Formula	Symmetry	System	Method	Defect formation enthalpy ΔHf [eV]
CaMgAu2	P4/mmm, tetragonal	neutral antisite Mg on the Ca sublattice (MgCa), relative to the pure elements, supercell of 32 atoms	PET-MAD-S 1.6 (machine-learned potential)	0.63